Task: estimate the r²SCAN + harmonic transition-state theory result for host O atom near the interface of a-Al₂O₃ on a-InGaZn₄O₇ (6.7 Å into the amorphous InGaZn4O7 from interface 2, total charge +1, reaction: O-H → H on another O, sought towards the channel's middle) (remark: one path at one site in one model; the products have a lower arrangement; only H's modes are counted; no tunnelling; not checked against measurements).
Answer: KIE (k_H/k_D) of the reverse reaction at 125 °C 3.7 and KIE (k_H/k_D) of the reverse reaction at 400 °C 2.4